Task: estimate the ωB97M-V//r²SCAN+rVV10 result for SiH3 adsorbed on α-cristobalite SiO2(101) with 4.9 single silanols per nm² (coverage 0.61 per nm², intact) (remark: the same calculation in r2SCAN+rVV10 missed its lab check).
Answer: E_ads (negative for stable adsorption) -0.23 eV

Task: estimate the rev-vdW-DF2 result for MoCl5 adsorbed on the Mo(110) surface precovered with 10.7 × 10^14 O atoms/cm² (1.12 nm² cell) (remark: this method missed its lab check on clean surfaces; the layer rearranges into a higher form than its reference, and a lower one may exist; it may split as it lands; the layer has a lower arrangement that the search missed).
Answer: adsorption energy (negative values indicate binding) -2.73 eV

Q: What does rev-vdW-DF2//r²SCAN+rVV10 give for HBr on wurtzite ZnO(0001) hydroxylated with 5.6 bridging OH per square nanometre (coverage 0.92 per nm², intact) (remark: not checked against measurements; the slab has an unscreened polarization field; at best metastable, as a reacted form is lower in r2SCAN+rVV10; a bond of the surface opens)?
A: The E_ads (negative for stable adsorption) is -0.13 eV.

Task: estimate the r²SCAN+rVV10 result for the TiBr4/RuAl(110) adsorption system with a bare substrate (coverage 1.00 per nm², intact) (remark: this method missed its lab check; partly dissociated, with a bond stretched by over 18%; at best metastable, as a reacted form is lower in r2SCAN+rVV10).
Answer: E_ads (negative for stable adsorption) -3.90 eV

Q: What does r²SCAN+rVV10 give for AlEt3 adsorbed on Si(111), with one H on each top Si atom (coverage 0.87 per nm², intact) (remark: not checked against measurements; counts from the monomer, though the vapour can be largely dimers)?
A: The E_ads (negative for stable adsorption) is -0.56 eV.

Q: What does r²SCAN+rVV10//rev-vdW-DF2 give for TaF4(ads) on Al3Ta(110) with Al termination (remark: the same calculation in rev-vdW-DF2 missed its lab check)?
A: The adsorption energy (negative values indicate binding) is -3.31 eV and the energy of formation from Ta(s), HF(g) and H2(g) is -6.45 eV.

Task: estimate the r²SCAN+rVV10 result for adsorbed methanol (MeOH) on the bare (110) facet of NiAl (coverage 1.08 per nm², intact) (remark: this method missed its lab check).
Answer: E_ads (negative for stable adsorption) -0.81 eV

Task: estimate the rev-vdW-DF2//r²SCAN+rVV10 result for TiCl4 on an a-Ta2O5 surface with an OH density of 4.7 nm⁻² (coverage 0.79 per nm², intact) (remark: not checked against measurements; distant slab atoms move, so it may depend on the cell's size; one small patch, and a learned potential made the glass; the surface is metastable, as it has a lower form).
Answer: E_ads (negative for stable adsorption) -1.17 eV